formula	space group	theory	result
Sc8ZnC4	C2/m	r2SCAN meta-GGA	per-atom electron population of the occupied Sc(3d) states 1.8; centre of gravity of the occupied Sc 3d states with respect to the Fermi energy -1.95 eV; per-atom electron population of the occupied Zn(3d) states 10; centre of gravity of the occupied Zn 3d states with respect to the Fermi energy -6.73 eV; per-atom electron population of the occupied C(2p) states 3.5; centre of gravity of the occupied C 2p states with respect to the Fermi energy -2.47 eV
VN3H9F3	P2_1/c, No. 14	r2SCAN+U+rVV10	per-atom electron population of the occupied V(3d) states 3.0; normalized first moment of the occupied V 3d projected density of states about the VBM -2.05 eV; per-atom electron population of the occupied N(2p) states 4.3; normalized first moment of the occupied N 2p projected density of states about the VBM -6.15 eV; per-atom electron population of the occupied H(1s) states 0.4; normalized first moment of the occupied H 1s projected density of states about the VBM -7.70 eV
PdMnTe4	C2/m, No. 12	r2SCAN+rVV10	per-atom electron population of the occupied Te(5p) states 4.3; centre of gravity of the occupied Te 5p states with respect to the Fermi energy -3.20 eV
NpBi2CaO8	Cmmm, No. 65	r2SCAN meta-GGA	per-atom electron population of the occupied Np(5f) states 3.6; centre of gravity of the occupied Np 5f states with respect to the Fermi energy -2.32 eV; per-atom electron population of the occupied O(2p) states 4.8; centre of gravity of the occupied O 2p states with respect to the Fermi energy -3.28 eV
Ir2YLaP2O2	P4mm, No. 99	r2SCAN meta-GGA	per-atom electron population of the occupied Ir(5d) states 7.8; centre of gravity of the occupied Ir 5d states with respect to the Fermi energy -4.42 eV; per-atom electron population of the occupied P(3p) states 3.5; centre of gravity of the occupied P 3p states with respect to the Fermi energy -5.40 eV; per-atom electron population of the occupied O(2p) states 4.8; centre of gravity of the occupied O 2p states with respect to the Fermi energy -4.60 eV
Pt5Zr2Si3	Cmc2_1, No. 36	r2SCAN meta-GGA	per-atom electron population of the occupied Zr(4d) states 3.0; centre of gravity of the occupied Zr 4d states with respect to the Fermi energy -3.02 eV; per-atom electron population of the occupied Pt(5d) states 8.9; centre of gravity of the occupied Pt 5d states with respect to the Fermi energy -4.28 eV; per-atom electron population of the occupied Si(3p) states 3.0; centre of gravity of the occupied Si 3p states with respect to the Fermi energy -4.61 eV
OsAgCl2F6	Cmmm, No. 65	r2SCAN+rVV10	per-atom electron population of the occupied F(2p) states 5.5; normalized first moment of the occupied F 2p projected density of states about the VBM -4.51 eV
PuNiSrO6	C2/c, No. 15	r2SCAN+U	per-atom electron population of the occupied O(2p) states 4.7; normalized first moment of the occupied O 2p projected density of states about the VBM -2.46 eV